GGA-PBE predicts that La3In in P63/mmc has a min. plasma freq. over all directions of 2.27 eV, a maximum plasma frequency over all directions of 3.15 eV, a root-mean-square Fermi speed ⟨v_F²⟩^(1/2) of 2.56 10⁵ m/s, an electron mean free path–resistivity product λρ_0 of 16.8 10⁻¹⁶ Ω m², a product of bulk resistivity and mean free path along the most favourable axis of 14.6 10⁻¹⁶ Ω m² and a resistivity × electron MFP, worst axis of 24.3 10⁻¹⁶ Ω m².